Simulation summary

When a (111)-oriented surface of TlNbI$_{3}$Br$_{2}$Cl [P1] is calculated with r2SCAN+rVV10, the surface energy is 0.13 J/m².

We ran DFT (r2SCAN) on a (11$\bar{2}$0)-oriented surface of Rb$_{2}$Mo$_{3}$O$_{9}$(TeO$_{3}$) [P31c] (remark: may be polar) and found that its surface energy is 0.52 J/m².

When a (310)-oriented surface of Sc$_{3}$SnN [Pm$\bar{3}$m] is calculated with DFT (r2SCAN), the surface energy is 1.44 J/m².

We ran DFT (r2SCAN) on a (001)-oriented surface of CaCoN [P4$_{2}$/mmc] and found that its surface energy is 1.37 J/m².

When a (210)-oriented surface of HgCd$_{3}$In$_{2}$As$_{2}$S$_{4}$ [P1] is calculated with DFT (r2SCAN), the surface energy is 0.39 J/m².

We ran DFT (r2SCAN) on a (210)-oriented surface of InRhTeO$_{6}$ [P4$_{2}$nm] (remark: may be polar) and found that its surface energy is 1.34 J/m².

We ran r2SCAN+rVV10 on a (010)-oriented surface of Mg$_{2}$TeS [Pna2$_{1}$] and found that its surface energy is 0.56 J/m².

We ran DFT (r2SCAN) on a (100)-oriented surface of Ti$_{3}$SnO$_{8}$ [Pm] and found that its surface energy is 0.70 J/m².

When a (100)-oriented surface of CaPbCu$_{2}$SnTe$_{4}$ [F222] is calculated with r2SCAN+rVV10, the surface energy is 0.42 J/m².

We ran r2SCAN+U on a (111)-oriented surface of pyrochlore-type WO$_{3}$ (remark: perhaps lowered by a distortion) and found that its surface energy is 0.65 J/m².

We ran DFT (r2SCAN) on a (111)-oriented surface of Li$_{2}$Cd$_{3}$SiTe$_{6}$ [P1] and found that its surface energy is 0.23 J/m².

We ran DFT (r2SCAN) on a (11$\bar{1}$)-oriented surface of ZnRuO$_{4}$ [P2/c] and found that its surface energy is 0.65 J/m².

We ran r2SCAN+rVV10 on a (102)-oriented surface of CsAlSb$_{4}$ [Pnma] (remark: perhaps lowered by a distortion) and found that its surface energy is 0.57 J/m².

We ran r2SCAN+rVV10 on the (10-11) surface of Pt4Ge3As2Te3 [R3] and found that its surface energy is 1.09 J/m².

We ran r2SCAN+rVV10 on the (210) surface of Tm3S4 [Pmmm] and found that its surface energy is 0.79 J/m².

When a (010)-oriented surface of MgAs$_{4}$ [P2$_{1}$/c] is calculated with DFT (r2SCAN), the surface energy is 0.62 J/m².

We ran DFT (r2SCAN) on the (10-10) surface of Li5Cu2Si2 [P-3m1] and found that its surface energy is 0.60 J/m².

We ran r2SCAN+rVV10 on a (110)-oriented surface of ZrP$_{2}$O$_{6}$S [I$\bar{4}$2d] and found that its surface energy is 0.62 J/m².

We ran r2SCAN+U on a (102)-oriented surface of BaCu$_{2}$GeO$_{4}$ [I4$_{1}$/acd] and found that its surface energy is 0.40 J/m².

When a (132)-oriented surface of TaAs$_{4}$O$_{8}$F [P4mm] is calculated with DFT (r2SCAN) (remark: perhaps lowered by a distortion), the surface energy is 0.50 J/m².

We ran DFT (PBEsol) on a (10$\bar{1}$0)-oriented surface of Zr$_{4}$InC$_{3}$ [P6$_{3}$/mmc] and found that its surface energy is 2.04 J/m².

When the (11-20) surface of RbCuS [P63/mmc] is calculated with DFT (r2SCAN), the surface energy is 0.27 J/m².

When a (011)-oriented surface of KBa$_{3}$AgHgSb$_{2}$ [Pmm2] is calculated with DFT (r2SCAN), the surface energy is 0.39 J/m².

When a (210)-oriented surface of Na$_{6}$MgCl$_{8}$ [Fm$\bar{3}$m] is calculated with DFT (r2SCAN), the surface energy is 0.32 J/m².